DFT results

r2SCAN+SOC gives a neutral Ag-on-Zn antisite (site 1 of 2) in Ag12Zn3Ga (space group P4/mmm) (32-atom cell) a density of states within about 0.4 eV of the Fermi energy of 0.260 states/eV per atom.
DFT-LDA gives a (110) film of FeP4 (about 9 Å thick, with Sb for the outermost P) an E_vac − E_CBM of 4.14 eV.